DFT results

Q: What does ωB97M-V/SMD//B3LYP-D4 with no outer waters give for aqueous [WO2(C2O4)(OH)2]²⁻ (distorted octahedral, singlet, ligand bound by 2 carboxyl O; ligand, in any protonation state: oxalate)?
A: The energy of the highest occupied molecular orbital is -9.812 eV, the orbital energy of the possibly diffuse LUMO is 0.776 eV, the implicit solvation energy is -789.6 kJ/mol and the dipole moment in the center-of-mass frame is 5.27 D.

Q: What does ωB97M-V/SMD//B3LYP-D4 with no outer waters give for [Cr(C2H7NO)(H2O)5]³⁺(aq) (octahedral, quartet, ligand bound by 1 alcohol O, protonated at amine N; ligand, in any protonation state: ethanolamine)?
A: The energy of the highest occupied molecular orbital is -9.926 eV, the orbital energy of the possibly diffuse LUMO is 0.053 eV, the implicit solvation energy is -1766.7 kJ/mol and the dipole moment in the center-of-mass frame is 7.52 D.

Q: What does ωB97M-V/SMD//B3LYP-D4 with no outer waters give for the uncharged aqueous species [MoO2(C4H5O6)(OH)(H2O)] (distorted octahedral, singlet, ligand bound by 1 alcohol OH and 1 carboxyl O, protonated at alcohol O, carboxyl O and coordinated alcohol O; ligand, in any protonation state: L-tartrate)?
A: The energy of the highest occupied molecular orbital is -10.640 eV, the orbital energy of the possibly diffuse LUMO is -0.193 eV, the implicit solvation energy is -177.5 kJ/mol and the dipole moment is 15.07 D.

Q: What does ωB97M-V/SMD//B3LYP-D4 with no outer waters give for [VF(H2O)5]²⁺ dissolved in water (octahedral, triplet)?
A: The energy of the highest occupied molecular orbital is -10.426 eV, the orbital energy of the possibly diffuse LUMO is -0.727 eV, the implicit solvation energy is -971.6 kJ/mol and the dipole moment in the center-of-mass frame is 6.99 D.

Q: What does ωB97M-V/SMD//B3LYP-D4 with no outer waters give for [Ru(NH3)3(H2O)3]³⁺(aq) (octahedral, doublet)?
A: The energy of the highest occupied molecular orbital is -10.303 eV, the orbital energy of the possibly diffuse LUMO is -1.591 eV, the implicit solvation energy is -1880.4 kJ/mol and the dipole moment in the center-of-mass frame is 3.96 D.

Q: What does ωB97M-V/SMD//B3LYP-D4 with no outer waters give for aqueous [Ni(OH)2(H2O)4]⁺ (octahedral, doublet)?
A: The energy of the highest occupied molecular orbital is -10.582 eV, the orbital energy of the possibly diffuse LUMO is -2.030 eV, the implicit solvation energy is -333.4 kJ/mol and the dipole moment in the center-of-mass frame is 4.69 D.

Q: What does ωB97M-V/SMD//B3LYP-D4 with no outer waters give for [In(C2H4NO2)2(H2O)2]⁺ dissolved in water (octahedral, singlet, ligand bound by 2 amine N and 2 carboxyl O; ligand, in any protonation state: glycinate)?
A: The energy of the highest occupied molecular orbital is -10.233 eV, the orbital energy of the possibly diffuse LUMO is 0.223 eV, the implicit solvation energy is -498.0 kJ/mol and the dipole moment in the center-of-mass frame is 21.74 D.

Q: What does ωB97M-V/SMD//B3LYP-D4 with no outer waters give for [VOF4(OH)]²⁻(aq) (octahedral, singlet)?
A: The energy of the highest occupied molecular orbital is -10.773 eV, the orbital energy of the possibly diffuse LUMO is -0.345 eV, the implicit solvation energy is -880.2 kJ/mol and the dipole moment in the center-of-mass frame is 2.14 D.